{"formula": "Mg2InBi", "sg": "Pmmn", "xc": "GGA-PBEsol", "remark": "without LO-TO splitting", "highest zone-center phonon [cm-1]": 180}
{"formula": "MgZnSe2", "sg": "Pmc21", "xc": "PET-MAD-S 1.6 (machine-learned potential)", "remark": "without LO-TO splitting", "highest zone-center phonon [cm-1]": 297}
{"formula": "CaY2As2", "sg": "P4/mbm", "xc": "PET-OMAD-S (machine-learned potential)", "remark": "without LO-TO splitting", "highest zone-center phonon [cm-1]": 220}
{"formula": "TaNi7As2", "sg": "I4/mmm", "xc": "GGA-PBEsol", "remark": "without LO-TO splitting", "highest zone-center phonon [cm-1]": 288}